B3LYP-D4/C-PCM predicts that the fourth transition state in the aqueous cleavage of the Si-O bond of Si(OSi(OH)3)F2-OSi(OH)3 (a cluster model of SiO2) by HF2⁻ (3 further explicit waters, etchant at 1 mol/L, associative path; at this point: Si-O breaks) has a Si–O(leaving group) distance of 2.948 angstrom and an imaginary frequency (absolute value) of 58 cm^-1.

B3LYP-D4/C-PCM predicts that the first transition state in the aqueous cleavage of the Si-O bond of Si(CF3)(OH)2-OSiH3 (a cluster model of a low-k film or a silane's monolayer) by F⁻ (3 further explicit waters, etchant at 1 mol/L, associative path; at this point: Si-F forms) has a Si–O(leaving group) distance of 1.631 angstrom, an imaginary frequency (absolute value) of 120 cm^-1, a Si-F distance (forming bond) of 2.412 angstrom and a ∠(incoming group···central atom–leaving group) of 78 °.

B3LYP-D4/C-PCM predicts that the third transition state in the aqueous cleavage of the Si-O bond of SiF3-OTi(OH)3 (a cluster model of a silicate of Ti) by HF2⁻ (3 further explicit waters, etchant at 1 mol/L, associative path; at this point: 3 H transfers) has a Si–O(leaving group) distance of 1.791 angstrom and an imaginary frequency (absolute value) of 578 cm^-1.

B3LYP-D4/C-PCM predicts that the second intermediate state on the reaction path for Si–O bond rupture by HF in water-solvated Si(OH)F2-OSiH3 (cluster model for SiO2) (1 further explicit water, etchant at 1 mol/L, associative path; at this point: adduct) has a Si–O(leaving group) distance of 1.630 angstrom.